Simulation summary

crystal  case  theory  remark  Bader charge of the reacting N atom at the transition state [e]  Bader charge of the reacting Si atom at the transition state [e]  Bader charge of the reacting Cl atom at the transition state [e]
F/NH-terminated β-Si3N4(0001) (6.0 F/nm², 6.0 NH/nm²)  etch step (*N)2SiF2 + Cl(g) → (*N)SiClF2 + *N• (Cl• breaking the Si-N back bond, from the Si side; once the site has reacted with 1 HF; the site also has a dative bond to *NH2), simulation cell with a 1.50 nm² cross-section parallel to the surface  r2SCAN+rVV10  the saddle covers only a later part of the step; the saddle may be that of another motion  -1.75  3.24  -0.78